{"formula": "bare m-HfO₂(1̄11) surface", "case": "W atom (in Cl5W; bonded to 5 Cl, and to O of the surface) of reacted WCl6 (split into Cl5W (on Hf and O) and Cl (on Hf)), θ = 0.76 nm⁻²", "xc": "r²SCAN ΔSCF on r²SCAN+rVV10 geometries", "remark": "its lab check passed, but had no case like this; its calibration, in a metal, may not carry over; other products may be lower; less sure, as electrons probably drifted into a level that the hole pulls down; less sure for a transition metal in a compound", "W 4f7/2 BE (vs. E_vac of the adsorbate-free surface, one-point calibration to experiment) [eV]": 41.07}
{"formula": "(100) face of β-ZrF₄", "case": "reaction Zr* + 4 F* + H2O(g) → Zr vacancy + ZrF3(OH)(g) + HF(g) at a top Zr atom (originally bonded to 6 F), cell area 1.54 nm²", "xc": "r²SCAN+rVV10", "remark": "this method missed its lab check on which materials etch", "overall reaction energy per atom removed [eV]": 3.98}
{"formula": "BP/WSSe heterobilayer (BP above, WSSe ordered S–W–Se bottom to top) in the AbA Ca stacking", "case": "stacking sequence read from the bottom up, capital letters denote anions, lattice-matched by strain", "xc": "LDA", "remark": "not checked against measurements", "E − E(AbA Bc) [meV per unit cell]": 52.49, "interlayer spacing d (between the facing atomic planes) [Å]": 3.650, "potential step (top vacuum minus bottom vacuum) [mV]": 816.7, "rigid-layer LBM frequency [1/cm]": 44.5}
{"formula": "amorphous GaZnO_x (Ga/Zn = 5/1)", "case": "Ga atom (bonded to 4 O; 3.92 Å from the defect) at an O vacancy holding two H (charge 0; as two H on metals; the missing O was bonded to 3 Ga; nearest metals Ga at 1.7 Å, Ga at 1.9 Å, Ga at 2.0 Å, Ga at 3.2 Å and Zn at 3.2 Å)", "xc": "LAK on r²SCAN geometries", "remark": "such values missed their lab check; a learned potential made the glass; includes a lasting rearrangement of the glass", "C_Q(⁷¹Ga) [MHz]": -7.0}
{"formula": "polar orthorhombic (Pca21) Hf0.5Zr0.5O2 with Ba on 3.12% of the cation sites and W on 3.12% of the cation sites", "case": "stress-free, one quasi-random Hf15Zr15BaWO64 cell", "xc": "HSE06", "remark": "not checked against measurements", "calculated band-gap energy (counting any defect levels) [eV]": 4.0}
{"formula": "Si(100)-(2×1) surface with all dimers doubly occupied by Br (one per dimer atom)", "case": "one impact of a neutral 35 eV Ar atom, perpendicular impact 0.1 Å from the topmost atom (Br), trajectory 0.10 Å from Br at +2.1 Å relative to the top and 0.70 Å from Si at the top, substrate T = 0 K, depth referenced to the highest host atom, negative values above it", "xc": "r²SCAN molecular dynamics", "remark": "one trajectory, not a mean", "change in potential energy ΔU at t = 39 fs [eV]": 4.79, "change in potential energy ΔU at t = 51.3 fs [eV]": 5.30, "change in potential energy ΔU at t = 93.2 fs [eV]": 14.11, "change in potential energy ΔU at t = 680.1 fs [eV]": 10.51}
{"formula": "rock salt Zn0.67Mg0.33O with Ga on 4.17% of the cation sites and compensating vacancies on 2.08% of the cation sites", "case": "stress-free, one quasi-random Zn29Mg16Ga2O48 cell", "xc": "LDA", "remark": "not checked against measurements", "lattice constant a [Å]": 4.192}
{"formula": "4H-SiC", "sg": "P6₃mc", "case": "complex formed by a missing Si atom and a Ti dopant on a Si site, lowest-energy configuration for each charge state", "xc": "r²SCAN", "remark": "not checked against measurements", "V_rel (q = -3, EF = VBM) [Å³]": 8.4, "defect relaxation volume in charge state -3 at EF = E_CBM [Å³]": 7.3, "biaxial strain coefficient of the formation energy ((001) plane, tensile strain positive) in charge state -3, Fermi energy at the valence-band maximum [meV/%]": -218, "strain derivative of the defect formation energy for uniaxial stress along [100] (tensile strain positive), charge state -3, EF at the VBM, minimum over defect orientations [meV/%]": -110, "maximum strain derivative of the defect formation energy over orientations, uniaxial tension along [100], charge state -3, Fermi level at the VBM [meV/%]": -72}
{"formula": "unsupported 6-cation-layer ZrO₂ (1̄11) slab cleaved from the monoclinic P21/c phase", "case": "magnesium doping in the outermost cation plane, 1 Mg in place of Zr plus 1 O vacancy per 44 Å², bare surfaces", "xc": "one-shot HSE06 on r²SCAN+rVV10 orbitals and geometries", "remark": "the same calculation in r2SCAN+rVV10 missed its lab check", "ΔE_seg from the slab center, negative if favorable [eV per Mg]": -1.613}
{"formula": "amorphous InGaO_x (In/Ga = 3/1)", "case": "O atom (bonded to 4 In at 2.16 to 2.32 Å), defect-free, melt-quenched sample 6", "xc": "r²SCAN with semicore states", "remark": "such values missed their lab check; a learned potential made the glass", "¹⁷O quadrupole coupling constant (C_Q) [MHz]": 2.61}
{"formula": "isolated Ru adatom at a close-packed step edge of Ag(100)", "xc": "r²SCAN+rVV10", "remark": "this method missed its lab check on barriers; the adatom is metastable, as it's lower once it enters or rearranges the surface", "upper-terrace diffusion barrier (hopping) [eV]": 0.722, "Ea for hopping along the step foot [eV]": 0.457, "step-descent barrier by hopping, from the upper step edge [eV]": 1.091, "ΔEES for the hopping mechanism, ETS(descent) − ETS(terrace) [eV]": 0.399, "step-descent barrier by exchange, from the upper step edge [eV]": 0.318, "Schwoebel barrier for exchange at the step edge (descent saddle less terrace saddle) [eV]": -0.374}
{"formula": "MoC", "sg": "P6̄m2", "case": "Os interstitial defect", "xc": "RPBE on r²SCAN geometries", "remark": "not checked against measurements; it pushes an atom of Mo off its site", "E_sol(Os) vs. bulk Os [eV]": 9.34}